Calculated properties

[WC] La3P2Te (#71): cell volume per atom = 29 Å^3/atom
[PET-OMat-S (machine-learned potential)] CdBeZn2S4 (#156): lowest zone-centre optic mode frequency (negative when imaginary) = 42.02 cm⁻¹